Simulation summary

## Sc4RhBi (P21/m)
DFT (r2SCAN) results
magnetization M: 0.3 Bohr magnetons per atom

## Co2Pt9Cu (P4/mmm)
DFT (r2SCAN) results
magnetization M: 0.0 Bohr magnetons per atom

## KPuF4 (P4/mmm)
DFT (r2SCAN) results
magnetization M: 0.0 Bohr magnetons per atom

## K4AcPu3O12 (I4/mmm)
DFT (r2SCAN) results
magnetization M: 0.2 Bohr magnetons per atom

## Nb8V (I4/mmm)
DFT (r2SCAN) results
magnetization M: 0.0 Bohr magnetons per atom

## CoPdSe4 (P2/m)
r2SCAN+rVV10 results
magnetization M: 0.0 Bohr magnetons per atom

## Ba8AuZn2 (C2/m)
DFT (r2SCAN) results
magnetization M: 0.1 Bohr magnetons per atom

## CsEuO2 (P63/mmc)
DFT (r2SCAN) results
magnetization M: 1.5 Bohr magnetons per atom